| formula | space group | system | theory | remark | surface energy σ [J m-2] |
|---|---|---|---|---|---|
| tetragonal TiO5Se(111) surface | P4/n | - | r²SCAN+U+rVV10 | - | 0.72 |
| monoclinic ThCeBa2O6(112) surface | P2_1/c | - | r²SCAN | perhaps lowered by a distortion | 0.91 |
| hexagonal Rh2ZrMg(11-20) surface | P6_3/mmc | - | r²SCAN | - | 1.62 |
| Ti5O7 | C2/m | (010) surface | r²SCAN | - | 1.08 |
| cubic Re2Ta3C(210) surface | P4_132 | - | r²SCAN | - | 3.11 |
| γ-MoNa2O4(010) surface | - | - | r²SCAN | - | 0.16 |
| trigonal W4K2O13(10-10) surface | P-3 | - | r²SCAN | - | 0.66 |
| GdSc22CrTe12Se24 | Pmm2 | (011) surface | r²SCAN+rVV10 | may be polar | 0.65 |
| tetragonal BiIn8(211) surface | I4/mmm | - | r²SCAN+rVV10 | - | 0.53 |
| orthorhombic IrNiSi2(011) surface | Pmn2_1 | non-spin-polarized | r²SCAN+rVV10 | - | 2.50 |
| Pd2ZnSi | P21 | (010) surface | r²SCAN | - | 1.29 |
| Ca5LaGe3 | P3m1 | (10-11) surface | GGA-PBEsol | - | 0.58 |